Within r2SCAN+rVV10, an O atom (in ClMoO2; bonded to Mo; accepting an H bond from O; one of 2 alike) of the adsorbed product of the step O-H* + MoO2Cl2 → O-MoO2Cl* + HCl on GaN(0001), with OH on three in four of the top Ga atoms and H2O on the rest (coverage 0.95 per nm²) (remark: the slab has an unscreened polarization field; the surface is metastable, as it has a lower form; the product may have lower forms) is found to have a r(O-Mo) of 1.72 Å, a length of the hydrogen bond accepted from oxygen, measured between H and the acceptor of 1.70 Å and a height h above the top non-H atom of the adsorbate-free slab of 2.0 Å.
Within r2SCAN+rVV10, an O atom (in Cl2MoO; bonded to Mo, and to 2 Co of the surface) of reacted MoOCl4 (split into Cl2MoO (on Co) and 2 × Cl (on Co)) on Co(0001) (clean surface) (coverage 1.19 × 10¹⁴ cm⁻²) (remark: other products may be lower) is found to have a r(O-Mo) of 1.81 Å, a min. O-Co bond length (to surface) of 2.03 Å, a longest adsorbate–surface O–Co bond of 2.05 Å and a height h above the top non-H atom of the adsorbate-free slab of 1.7 Å.
An O atom (in ClMoO2; bonded to Mo; one of 2 alike) of the adsorbed product of the step Si-H* + MoO2Cl2 → Si-MoO2Cl* + HCl on hydrogen-passivated Si(100)-2×1 surface with a single H on every dimer atom (coverage 0.85 × 10¹⁴ cm⁻²) was studied in r2SCAN+rVV10 (remark: the product may have lower forms), where its r(O-Mo) equals 1.69 Å and its height h above the top non-H atom of the adsorbate-free slab equals 1.6 Å.
An O atom (in MoO2; bonded to Mo, and to Ti of the surface; one of 2 alike) of the adsorbed product of the step MoO2Cl* → MoO2* + Cl* (earlier: MoO2Cl2 dissociates at its bond to Cl) on clean TiN(100) surface (coverage 0.86 × 10¹⁴ cm⁻²) was studied in r2SCAN+rVV10 (remark: the product may have lower forms), where its r(O-Mo) equals 1.85 Å, its O–Ti bond length to the surface equals 1.97 Å and its height h above the top non-H atom of the adsorbate-free slab equals 2.0 Å.
Within r2SCAN+rVV10, an O atom (in Cl3MoO; bonded to Mo) of reacted MoOCl4 (split into Cl3MoO (on O and Ru) and Cl (on Ru)) on Ru(0001)-(2×2) with 0.25 ML of O in hcp sites (coverage 0.99 × 10¹⁴ cm⁻²) (remark: other products may be lower) is found to have a r(O-Mo) of 1.67 Å and a height h above the top non-H atom of the adsorbate-free slab of 1.7 Å.
Within r2SCAN+rVV10, an O atom (in Cl2HMoOS; bonded to Mo) of the adsorbed product of the step O-MoOCl3* + H2S → O-MoOCl2(SH)* + HCl (earlier: MoOCl4 binds at O-H and loses Cl as HCl) on low-cristobalite SiO2 (101) facet terminated by single silanols at 4.9/nm² (coverage 0.61 × 10¹⁴ cm⁻²) (remark: the product may have lower forms) is found to have a r(O-Mo) of 1.66 Å and a height h above the top non-H atom of the adsorbate-free slab of 2.9 Å.
An O atom (bonded to Mo) of gaseous tetrachlorooxomolybdenum (MoOCl4) (isolated molecule) was studied in r2SCAN+rVV10, where its r(O-Mo) equals 1.65 Å.
An O atom (bonded to Mo, and to Al of the surface; one of 2 alike) of intact adsorbed MoO2Cl2 on Al(111) (clean surface) (coverage 0.91 × 10¹⁴ cm⁻²) was studied in r2SCAN+rVV10 (remark: partly dissociated, with a bond stretched by over 18%; at best metastable, as a reacted form is lower), where its r(O-Mo) equals 1.86 Å, its O–Al bond length to the surface equals 1.79 Å and its height h above the top non-H atom of the adsorbate-free slab equals 2.1 Å.
An O atom (in ClMoO2; bonded to Mo, and to 3 Mo of the surface; one of 2 alike) of reacted MoO2Cl2 (split into ClMo (on Mo), 2 × O (on Mo) and Cl (on Mo)) on Mo(110) (clean surface) (coverage 0.89 × 10¹⁴ cm⁻²) was studied in r2SCAN+rVV10 (remark: other products may be lower), where its r(O-Mo) equals 2.21 Å, its min. O-Mo bond length (to surface) equals 2.08 Å, its longest adsorbate–surface O–Mo bond equals 2.13 Å and its height h above the top non-H atom of the adsorbate-free slab equals 1.4 Å.
An O atom (in ClMoO2; bonded to Mo; one of 2 alike) of the adsorbed product of the step O-H* + MoO2Cl2 → O-MoO2Cl* + HCl on (110) surface of GaAs with one OH group bound to each outermost gallium atom and one hydrogen atom to each outermost arsenic atom (coverage 0.74 × 10¹⁴ cm⁻²) was studied in r2SCAN+rVV10 (remark: the surface is metastable, as it has a lower form; the product may have lower forms), where its r(O-Mo) equals 1.70 Å and its height h above the top non-H atom of the adsorbate-free slab equals 1.3 Å.
An O atom (in ClMoO2; bonded to Mo, and to In of the surface; one of 2 alike) of reacted MoO2Cl2 (split into ClMoO2 (on In and O) and Cl (on In)) on In2O3(111) (bixbyite, clean surface) (coverage 0.56 × 10¹⁴ cm⁻²) was studied in r2SCAN+rVV10 (remark: other products may be lower), where its r(O-Mo) equals 1.74 Å, its O–In bond length to the surface equals 2.31 Å and its height h above the top non-H atom of the adsorbate-free slab equals 0.9 Å.
Within r2SCAN+rVV10, an O atom (in ClMoO2; bonded to Mo) of reacted MoO2Cl2 (split into ClMoO2 (on Ge and Si) and Cl (on Si)) on uncovered (100) face of Si0.5Ge0.5, reconstructed into asymmetric dimers with primitive (2×2) periodicity (coverage 0.82 × 10¹⁴ cm⁻²) (remark: one random arrangement of the alloy; other products may be lower) is found to have a r(O-Mo) of 1.67 Å and a height h above the top non-H atom of the adsorbate-free slab of 1.9 Å.
Within r2SCAN+rVV10, an O atom (bonded to Mo; accepting an H bond from O) of intact adsorbed MoOCl4 on hydroxylated α-Al2O3(0001) surface with 15.3 bridging OH groups per nm² (coverage 0.73 × 10¹⁴ cm⁻²) (remark: a bond of the surface opens) is found to have a r(O-Mo) of 1.68 Å, a length of the hydrogen bond accepted from oxygen, measured between H and the acceptor of 1.90 Å and a height h above the top non-H atom of the adsorbate-free slab of 2.5 Å.